Simulation summary

ordered Sr0.75Ca0.25Se2 (P2, #3) was studied in GGA-PBEsol, where its computed minimum direct band gap equals 0.397 eV.

Within HSE, ordered Ge0.25Si0.75 (Pmma, #51) (-1% uniaxial strain along [100]) is found to have a computed minimum direct band gap of 1.121 eV.

Within r2SCAN+rVV10, PbBrI (P21/m) (+1% biaxial strain in the (100) plane) is found to have a computed minimum direct band gap of 2.786 eV.

Within HSE, ordered Mg0.5Cd0.5S0.5Se0.5 (R3m, #160) is found to have a computed minimum direct band gap of 2.330 eV.

AgHg2TlSe2S2 (Cm, #8) was studied in HISS, where its computed minimum direct band gap equals 0.366 eV and its reciprocal of the direction-averaged inverse hole effective mass equals 0.187 m_0.

Bi2SnSe5 (P1, #1) was studied in HSE06+D3(BJ), where its computed minimum direct band gap equals 1.837 eV.

Al4CO4 (Cmc2_1, #36) (+2.25% uniaxial strain along [001], other dimensions held) was studied in HSE, where its computed minimum direct band gap equals 5.125 eV, its elastic strain energy equals 4.292 meV per atom and its σ_uniaxial (tensile > 0) equals 4.926 GPa.

Within r2SCAN+rVV10, ordered Sn0.8Ge0.2Te (I4, #79) (+2.25% shear strain between [100] and [001]) is found to have a computed minimum direct band gap of 0.306 eV.